DFT results

a-In-Zn-O (cation ratio In:Zn = 1:2), O atom (bonded to 2 In and 2 Zn; 3.51 Å from the defect) at an O vacancy (charge 0; the missing O was bonded to 1 In and 3 Zn; nearest metals Zn at 1.6 Å, In at 1.6 Å, Zn at 2.2 Å, Zn at 2.8 Å and In at 3.3 Å)
functional: DFT (r2SCAN)
remark: such values missed their lab check; a learned potential made the glass; it may ionize in a larger cell
¹⁷O QCC (C_Q): -2.85 MHz
asymmetry ηQ of the quadrupole coupling tensor: 0.42

interstitial-type O defect near the boundary of non-crystalline HfO2 on non-crystalline InGa3Zn2O8, 0.3 Å into amorphous InGa3Zn2O8 from interface 1, bonded to 1 O + 2 Zn at charge +1 and to 2 Hf + 2 Zn at charge -2
functional: HISS
remark: one site in one model; includes a wider rearrangement of the stack; not converged with the cell's size; the same calculation in HSE06 missed its lab check
effective correlation energy U for defect charge q = 0: 0.32 eV

dissociation of adsorbed SiH3CH3 into adsorbed SiH2CH3 and H on the C-covered, Si-terminated Mo3Si(110) surface (11.1 C nm⁻²), periodic surface cell of 1.35 square nanometres
functional: r²SCAN+rVV10//rev-vdW-DF2
remark: the same calculation in rev-vdW-DF2 missed its lab check on clean surfaces' barriers; the surface itself rearranges; the layer rearranges into a lower form than its reference; the layer has a lower arrangement that the search missed; counts from the reactant's rearranged layer; may include a further rebuilding of the surface
reverse activation energy relative to the separately adsorbed products: 1.26 eV

MFM capacitor at 0 V (ferroelectric: Pca21 Hf0.5Zr0.5O2 (111), both electrodes: Pt (111)), 6 cation planes thick, ordered alloy, fcc Pt strained to fit the film, abrupt single-domain model, polarization counted from cubic fluorite, with 1/2 O added for each outermost cation at its top interface, polarized toward the top interface
functional: PBEsol on r²SCAN+rVV10 geometries
remark: not checked against measurements; an electrode reconstructed; the film became distorted at an interface; an electrode reconstructed in the reference capacitor; includes any change in the interface's reconstruction
ΔE vs. stoichiometric interface (ref. O2, 0 K, no correction): -1.55 eV per O added

bond cleavage in adsorbed SiBrCl yielding SiCl* + Br* on the Mo/Si termination of tetragonal MoSi2(110)
functional: rev-vdW-DF2
remark: this method missed its lab check
intrinsic activation energy of the surface step, from the adsorbed reactant: 0.07 eV

polar orthorhombic (Pca21) Hf0.5Zr0.5O2 with Er on 6.25% of the cation sites and compensating vacancies on 1.56% of the O sites, (111) film at +2% biaxial strain, one quasi-random Hf15Zr15Er2O63 cell, uniform polarization reversal with the polar and spacer layers swapping roles
functional: DFT (PBEsol)
remark: not checked against measurements
energy barrier for polarization reversal: 26.7 meV per formula unit
energy of the switched state relative to the initial state, with the dopant sites unchanged: 8.2 meV per formula unit
ferroelectric polarization Ps along c, half of the total reversal 2P_s: 43.5 μC/cm²

SiO2 (amorphous, 4.1 surface OH per nm²), C atom (in C2H6NSb; bonded to 3 H and N; one of 2 alike) of the adsorbed product of the step O-H* + O-Sb(NMe2)2* → (O)2Sb(NMe2)* + HNMe2 (earlier: Sb(NMe2)3 binds at O-H and loses NMe2 as HNMe2), adsorbed at a surface density of 0.69 × 10¹⁴ per cm²
functional: r²SCAN on r²SCAN+rVV10 geometries
remark: one small patch, and a learned potential made the glass; the surface is metastable, as it has a lower form; the product may have lower forms; less sure, as electrons probably drifted into a level that the hole pulls down
q_Bader(C) with the core hole (hole charge included): -0.74 e
adsorbate Bader electron gain in the core-hole state (overstates charge transfer): 0.10

SiHCl2 adsorbed on a silicon-terminated TaSi2(10-12) slab precovered with 15.7 fluorine atoms per nm², periodic surface cell of 1.53 square nanometres
functional: rev-vdW-DF2
remark: the surface itself rearranges; the layer rearranges into a lower form than its reference; the layer has a lower arrangement that the search missed; the search may have missed a lower arrangement of the layer; may include a further rebuilding of the surface
d_min(Si_ads-Si_surf): 2.40 Å
longest Cl-Si bond length in the adsorbate: 2.06 Å
intra-adsorbate Si–H bond length: 1.49 Å